First-principles data

optB88-vdW//r²SCAN+rVV10 predicts that the reaction O-H* + InCp → O-In* + CpH (InCp = (cyclopentadienyl)indium) on amorphous HfO2 film surface with an areal OH density of 6.7/nm² (1.19 nm² cell) (remark: not checked against measurements; one patch of a glass that a learned potential made) has a reaction energy to the adsorbed products, relative to the separated reactants of -0.73 eV, an overall energy change of reaction from isolated reactants to isolated products of -0.25 eV and a desorption energy of the gaseous by-product of 0.49 eV. transition-state theory on rev-vdW-DF2//r²SCAN+rVV10 predicts that the reaction HfCl4 → HfCl3* + Cl* at a full inhibitor layer of phenylphosphonic acid (bound by PhPO3H2 → PC6H6O3* + ½ H2; 2.0 per nm²), less one molecule per cell, on bare W(110) slab (1.48 nm² cell, gas at 10 Pa) (remark: not checked against measurements; other bonds change too; with estimated vibrations) has a log10 of the site-normalized net reaction rate in s⁻¹ at 150 °C, with competing channels neglected of 4.1, a log10 of the site-normalized net reaction rate in s⁻¹ at 250 °C, with competing channels neglected of 3.9 and a log10 of the site-normalized net reaction rate in s⁻¹ at 350 °C, with competing channels neglected of 3.6. optB88-vdW//r²SCAN+rVV10 gives MoCl5 adsorbed on a full inhibitor layer of p-toluidine (bound by toluidine → C7H8N* + ½ H2; 5.6 per nm²) on clean TiN(100) surface (1.78 nm² cell) (remark: not checked against measurements; the adsorbed precursor is ionized, so this holds only at about one per cell) a molecular adsorption energy, E(surface + molecule) − E(surface) − E(molecule) of -1.27 eV. transition-state theory on r²SCAN+rVV10 gives the reaction O-H* + Ru(acac)2(CO)2 → O-Ru(acac)(CO)2* + Hacac (Ru(acac)2(CO)2 = bis(acetylacetonato)dicarbonylruthenium) at a full inhibitor layer of (dimethylamino)trimethylsilane (bound by SiMe3(NMe2) + H* → SiC3H9* + C2H7N; 2.8 per nm²), less one molecule per cell, on amorphous SiO2 film surface with an areal OH density of 4.1/nm² (1.45 nm² cell, gas at 10 Pa) (remark: not checked against measurements; from a constrained structure, not a true saddle; one patch of a glass that a learned potential made; the slab has a lower form; the top may be a constrained point on the way into the layer; with estimated vibrations) a log10(k_rev/s⁻¹) at 250 °C of 10.7 and a log10 of the reactive sticking coefficient at 250 °C of -10.7.